{"compound": "C₁₈H₂₆F₁₂HgN₂P₂S₂", "space_group": "P-1, No. 2", "method": "r²SCAN+rVV10", "energy offset between the first and second valence bands [eV]": 0.16}
{"compound": "scandium gallium aluminum oxide ScGaAl₂O₆", "space_group": "C2/c, No. 15", "method": "DFT-r2SCAN", "energy offset between the first and second valence bands [eV]": 0.27}
{"compound": "K6MgS4", "space_group": "P63mc", "method": "r²SCAN+rVV10", "energy offset between the first and second valence bands [eV]": 0.00}
{"compound": "Zn₂GeSiP₄", "space_group": "I-4, No. 82", "method": "DFT-r2SCAN", "energy offset between the first and second valence bands [eV]": 0.00}
{"compound": "bismuth scandium telluride BiScTe₃", "space_group": "R3m, No. 160", "method": "r²SCAN+rVV10", "energy offset between the first and second valence bands [eV]": 0.30}
{"compound": "TlBC₄N₄", "space_group": "I4₁/a, No. 88", "method": "DFT-r2SCAN", "energy offset between the first and second valence bands [eV]": 0.00}
{"compound": "scandium indium aluminum oxide ScIn₂AlO₆", "space_group": "R3, No. 146", "method": "DFT-r2SCAN", "energy offset between the first and second valence bands [eV]": 0.00}
{"compound": "cesium bismuth chloride Cs₃BiCl₆", "space_group": "C2/c, No. 15", "method": "r²SCAN+rVV10", "energy offset between the first and second valence bands [eV]": 0.00}
{"compound": "intermetallic FrAu", "space_group": "Pm-3m, No. 221", "method": "DFT-r2SCAN", "energy offset between the first and second valence bands [eV]": 1.69}
{"compound": "lithium calcium hafnium selenide Li₂CaHfSe₄", "space_group": "P2/m, No. 10", "method": "DFT-r2SCAN", "energy offset between the first and second valence bands [eV]": 0.00}
{"compound": "CsInS2", "space_group": "C2/c", "method": "r²SCAN+rVV10", "energy offset between the first and second valence bands [eV]": 0.00}
{"compound": "Ag5PS4Br2", "space_group": "Amm2", "method": "DFT-r2SCAN", "energy offset between the first and second valence bands [eV]": 0.06}
{"compound": "Y3Ag3TiSe8", "space_group": "R-3m", "method": "r²SCAN+rVV10", "energy offset between the first and second valence bands [eV]": 0.00}
{"compound": "BaZn(SeO₃)₂", "space_group": "P2₁/c, No. 14", "method": "DFT-r2SCAN", "energy offset between the first and second valence bands [eV]": 0.00}
{"compound": "Zn₂TeS", "space_group": "P-4m2, No. 115", "method": "DFT-r2SCAN", "energy offset between the first and second valence bands [eV]": 0.00}
{"compound": "NaTlS2", "space_group": "R-3m", "method": "DFT-r2SCAN", "energy offset between the first and second valence bands [eV]": 0.00}
{"compound": "weberite-type La₃TaO₇", "method": "DFT-r2SCAN", "energy offset between the first and second valence bands [eV]": 0.03}
{"compound": "RbK₂BAs₂", "space_group": "C2/c, No. 15", "method": "r²SCAN+rVV10", "energy offset between the first and second valence bands [eV]": 0.06}
{"compound": "CsCeS₂Cl", "space_group": "P2₁/m, No. 11", "method": "r²SCAN+rVV10", "energy offset between the first and second valence bands [eV]": 0.04}
{"compound": "C₂₂H₃₂N₄O₄", "space_group": "P-1, No. 2", "method": "r²SCAN+rVV10", "energy offset between the first and second valence bands [eV]": 0.06}
{"compound": "C₆H₄O₂NCl", "space_group": "P-1, No. 2", "method": "r²SCAN+rVV10", "energy offset between the first and second valence bands [eV]": 0.02}
{"compound": "high tridymite (SiO₂)", "method": "DFT-r2SCAN", "energy offset between the first and second valence bands [eV]": 0.00}
{"compound": "C₁₄H₄S₁₂", "space_group": "P-1, No. 2", "method": "r²SCAN+rVV10", "energy offset between the first and second valence bands [eV]": 0.63}
{"compound": "rubidium lithium hafnium sulfide RbLiHfS₃", "space_group": "Cmcm, No. 63", "method": "DFT-r2SCAN", "energy offset between the first and second valence bands [eV]": 0.06}